DFT results

Formula & Theory & Remark & Hole barrier [eV] \\
\hline
a-Al2O3 with a largely disordered Al3Au metal gate, with 2 interfacial O atoms per nm² & r2SCAN with HSE06 band edges & a learned potential made the glass; doubtful & 4.872 \\